r2SCAN+rVV10 run on SrMgCu2Si2 [P-3m1] finished: density of states within about 0.2 eV of the Fermi level = 0.384 states/eV per atom
TASK run on CaSiP2 [I-42d] finished: hole mass (harmonic mean over directions) = 0.455 m_e
MACE-MPA-0 (machine-learned potential) run on Sc2CoAl8 [P4/mmm] finished: lowest optical phonon at the zone centre (negative if imaginary) = 131.1 cm⁻¹
PBEsol run on Na3MoO3F3 [R3], (0001) plane strained biaxially by -3% finished: computed smallest direct gap = 4.248 eV
r2SCAN0 run on Cu8Se3O [F-43m] (remark: doubtful: the cell and its end members may not have kept one structure) finished: energy of mixing from Cu2O and Cu2Se in the Pn-3m structure = 88.52 meV/atom
HSE06 run on Pb3Sn2SeTe4 [R-3m], (11-20) plane strained biaxially by +0.8% finished: computed band gap = 0.60 eV
optB86b-vdW run on IrNi2MgB [P4/mmm] finished: density of states within about 0.2 eV of the Fermi level = 0.211 states/eV per atom
PBEsol run on TiPdAl [P63/mmc] finished: volume = 14.9 Å³ per atom
GFN1-xTB (tight binding) run on Al3P2As [Imm2], -0.8% biaxial strain in the (001) plane finished: volume = 21.3 Å³ per atom
r2SCAN run on Pb4CdSTe4 [R-3m], (0001) plane strained biaxially by +0.8% finished: energy relative to the unstrained cell = 0.857 meV/atom, mean in-plane stress, positive in tension = 0.537 GPa
PBEsol run on CuMg2AlS4 [I-4] finished: bulk modulus = 72 GPa
SevenNet-0 (machine-learned potential) run on Mg3Zn3GeSe8 [C2/m] (remark: without LO-TO splitting) finished: top optical phonon = 266 cm⁻¹